Compound	Case	Theory	Remark	Reaction energy of the ligand's uptake [eV]
LaCl3(10-10)	reaction La(CH3)2* + Cl* + CH4(g) → La(CH3)3* + HCl(g) at a top La atom (originally bonded to 8 Cl), A = 1.96 nm² per surface cell	r²SCAN+rVV10	not checked against measurements	3.47
α-AlF3(01-12) with an added AlF3 monomer	reaction Al* + F* + Hhfac(g) → Al(hfac)* + HF(g) at the added Al atom (originally bonded to 5 F), A = 1.92 nm² per surface cell	rev-vdW-DF2//r²SCAN+rVV10	not checked against measurements; a state may be metastable	-0.42
fluorinated bixbyite In2O3(111) with 3.4 F/nm²	reaction In(NMe2)2* + F* + HNMe2(g) → In(NMe2)3* + HF(g) at a top In atom (originally bonded to 3 O and 3 F), A = 1.78 nm² per surface cell	rev-vdW-DF2//r²SCAN+rVV10	not checked against measurements; a state may be metastable	1.35
fluorinated wurtzite ZnO(10-10) with 11.9 F/nm²	reaction Zn(NMe3)* + NMe3(g) → Zn(NMe3)2* at a top Zn atom (originally bonded to 4 F and 1 O), A = 1.34 nm² per surface cell	RPBE//r²SCAN+rVV10	not checked against measurements; a state may be metastable; the surface is metastable, as it has a lower form	0.41
HfF4(100) with a single HfF4 unit added	reaction HfBr2* + F* + HBr(g) → HfBr3* + HF(g) at the added Hf atom (originally bonded to 6 F), A = 1.52 nm² per surface cell	HSE06-D3(BJ)//r²SCAN+rVV10	not checked against measurements	0.15
β-ZrF4(100) with one added ZrF4 unit	reaction Zr* + F* + H(Me2amd)(g) → Zr(Me2amd)* + HF(g) (Me2amd = N,N'-dimethylacetamidinate) at the added Zr atom (originally bonded to 6 F), 1.54 nm² cell	HSE06-D3(BJ)//r²SCAN+rVV10	not checked against measurements	-0.55
surface-fluorinated β-Ga2O3(010), 11.6 F nm⁻²	reaction Ga* + F* + CH3SH(g) → Ga(SCH3)* + HF(g) at a top Ga atom (originally bonded to 3 F and 2 O), A = 1.37 nm² per surface cell	RPBE//r²SCAN+rVV10	not checked against measurements; the surface is metastable, as it has a lower form	-0.54
fluorinated α-Al2O3(0001), with 15.3 F per nm²	reaction AlH2* + F* + H2(g) → AlH3* + HF(g) at a top Al atom (originally bonded to 3 O and 3 F), 1.37 nm² cell	ωB97M-V//r²SCAN+rVV10	not checked against measurements	2.11
fluorinated monoclinic ZrO2(-111) surface at a F coverage of 18.0 nm⁻²	reaction Zr(HCOO)* + F* + HCOOH(g) → Zr(HCOO)2* + HF(g) at a top Zr atom (originally bonded to already come out onto the surface, 6.4 Å from its site, and has 6 F), rebuilt surface, 1.33 nm² simulation cell	HSE06-D3(BJ)//r²SCAN+rVV10	not checked against measurements; includes a rearrangement of the surface; the surface has many rebuilt forms, and lower ones may exist; the surface is metastable, as it has a lower form	-0.34
SnO2 (rutile, P4₂/mnm, clean (110) surface)	reaction Sn* + CF3COOH(g) → Sn(CF3COO)* + H* (on O) at a top Sn atom (originally bonded to 5 O), A = 1.29 nm² per surface cell	rev-vdW-DF2//r²SCAN+rVV10	not checked against measurements; sensitive to the slab's thickness	-2.60
α-cristobalite SiO2(101) with 4.9 F per nm²	reaction Si* + F* + Htfac(g) → Si(tfac)* + HF(g) (tfac = trifluoroacetylacetonate) at a top Si atom (originally bonded to 3 O and 1 F), 1.63 nm² cell	rev-vdW-DF2//r²SCAN+rVV10	not checked against measurements	0.67
CaF2(111)	reaction Ca* + F* + CH4(g) → Ca(CH3)* + HF(g) at a top Ca atom (originally bonded to 7 F), A = 1.52 nm² per surface cell	HSE06-D3(BJ)//r²SCAN+rVV10	not checked against measurements	3.06
HfF4(100)	reaction HfBr* + F* + HBr(g) → HfBr2* + HF(g) at a top Hf atom (originally bonded to 6 F), A = 1.52 nm² per surface cell	r²SCAN+rVV10	not checked against measurements; a state may be metastable	0.40
MgCl2(10-14)	reaction Mg* + DME(g) → Mg(DME)* (DME = 1,2-dimethoxyethane) at a top Mg atom (originally bonded to 5 Cl), A = 1.56 nm² per surface cell	ωB97M-V//r²SCAN+rVV10	not checked against measurements	-1.45
GaF3(01-12) at its fivefold site	reaction Ga* + PMe3(g) → Ga(PMe3)* at a top Ga atom (originally bonded to 5 F), 2.01 nm² cell	RPBE//r²SCAN+rVV10	not checked against measurements	-1.23
HfOF2 in the amorphous phase	reaction Hf* + F* + SiBr4(g) → HfBr* + SiFBr3(g) at a top Hf atom (originally bonded to 6 F), A = 1.39 nm² per surface cell	r²SCAN+rVV10	not checked against measurements; one site of one small amorphous model	-0.27
MgF2(110)	reaction Mg* + F* + Hhfac(g) → Mg(hfac)* + HF(g) at a top Mg atom (originally bonded to 5 F), 1.58 nm² cell	ωB97M-V//r²SCAN+rVV10	not checked against measurements	-0.70
amorphous HfO2 with an unpassivated surface	reaction Hf(hfac)3* + Hhfac(g) → Hf(hfac)4* + H* (on O) at a top Hf atom (originally bonded to 5 O), A = 1.19 nm² per surface cell	RPBE//r²SCAN+rVV10	not checked against measurements; a state may be metastable; crowded by its periodic images; one patch of a glass that a learned potential made	0.65
GaN(0001), with three F for every four top Ga atoms	reaction Ga(CH3)2* + F* + CH4(g) → Ga(CH3)3* + HF(g) at a top Ga atom (originally bonded to 3 N and 3 F), A = 1.40 nm² per surface cell	ωB97M-V//r²SCAN+rVV10	not checked against measurements; a state may be metastable; the polar slab has an unscreened field	1.74
YF3(010)	reaction Y* + F* + CH4(g) → Y(CH3)* + HF(g) at a top Y atom (originally bonded to 8 F), A = 1.66 nm² per surface cell	RPBE//r²SCAN+rVV10	not checked against measurements	2.96
SnF4(001)	reaction Sn* + F* + CH3OH(g) → Sn(OCH3)* + HF(g) at a top Sn atom (originally bonded to 6 F), A = 1.65 nm² per surface cell	ωB97M-V//r²SCAN+rVV10	not checked against measurements	0.03
ZnF2(110)	reaction Zn(OCH3)* + F* + CH3OH(g) → Zn(OCH3)2* + HF(g) at a top Zn atom (originally bonded to 5 F), A = 1.65 nm² per surface cell	rev-vdW-DF2//r²SCAN+rVV10	not checked against measurements	0.09
AlN(0001), with three F for every four top Al atoms	reaction AlCl2* + F* + SiCl4(g) → AlCl3* + SiFCl3(g) at a top Al atom (originally bonded to 3 N and 3 F), A = 1.33 nm² per surface cell	HSE06-D3(BJ)//r²SCAN+rVV10	not checked against measurements; the polar slab has an unscreened field	-0.61